With PBEsol ΔSCF on r²SCAN+rVV10 geometries, we obtain for a surface Co atom (bonded to 9 Co, and to O of the adsorbate; 0.1 Å above the adsorbate-free surface's top heavy atom; one of 3 alike) beside reacted MoO2Cl2 (split into ClMoO2 (on Co) and Cl (on Co)) on bare Co(0001) (coverage 1.19 per nm²) (remark: its lab check passed, but had no case like this; its calibration, in a metal, may not carry over; other products may be lower; about the mean of a spin-split line) a Co 2p3/2 binding energy (referenced to the Fermi level, calibrated to one measured line) of 778.11 eV.
With r²SCAN ΔSCF on r²SCAN+rVV10 geometries, we obtain for a surface Co atom (bonded to 7 Si, and to Al of the adsorbate; 0.6 Å below the adsorbate-free surface's top heavy atom; one of 2 alike) beside reacted AlHMe2 (split into CH3Al (on Co and Si), H (on Co and Si) and CH3 (on Si)) on bare CoSi2(111), ending in a Si-Co-Si trilayer (coverage 0.91 per nm²) (remark: its lab check passed, but had no case like this; its calibration, in a metal, may not carry over; other products may be lower) a Co 2p3/2 binding energy (referenced to the Fermi level, calibrated to one measured line) of 778.27 eV.